compound & functional & remark & result \\
\hline
interface between largely disordered Al3Nb and amorphous ZrO2, with 7 O/nm² at the interface & r²SCAN & a learned potential made the glass & vacuum WF of the gate electrode with the dielectric removed 4.571 eV \\
interface between crystalline TaZrN2 and amorphous HfO2, with 7 O/nm² at the interface & r²SCAN & a learned potential made the glass & vacuum WF of the gate electrode with the dielectric removed 5.310 eV \\
crystalline Ni3Al on amorphous ZrO2 with 4.5 O/nm² between them & r²SCAN & a learned potential made the glass & vacuum WF of the gate electrode with the dielectric removed 5.256 eV; ideal work of separation with unrelaxed surfaces 2.866 J/m2 \\
interface between Co3Hf and amorphous HfO2 & r²SCAN & a learned potential made the glass & vacuum WF of the gate electrode with the dielectric removed 3.874 eV; ideal work of separation with unrelaxed surfaces 2.875 J/m2 \\
interface between crystalline Mo3VC4 and amorphous ZrO2, with 4.5 O/nm² at the interface & r²SCAN & a learned potential made the glass & vacuum WF of the gate electrode with the dielectric removed 5.455 eV \\
interface between Pt3Ru and amorphous HfO2 & r²SCAN & a learned potential made the glass & vacuum WF of the gate electrode with the dielectric removed 5.139 eV; ideal work of separation with unrelaxed surfaces 1.626 J/m2 \\
interface between Pt and amorphous HfSiO4 & r²SCAN & a learned potential made the glass & vacuum WF of the gate electrode with the dielectric removed 5.330 eV; ideal work of separation with unrelaxed surfaces 0.649 J/m2 \\
interface between largely disordered CaCr and amorphous ZrO2, with 2 O/nm² at the interface & r²SCAN & a learned potential made the glass & vacuum WF of the gate electrode with the dielectric removed 2.993 eV; ideal work of separation with unrelaxed surfaces 3.710 J/m2 \\